DFT results

Formula	Symmetry	System	Functional	net magnetic moment μ [μB/atom]
tetragonal Fe2Pd3Au	P4/mmm	AFM stacking of FM (110) layers	r2SCAN	0.00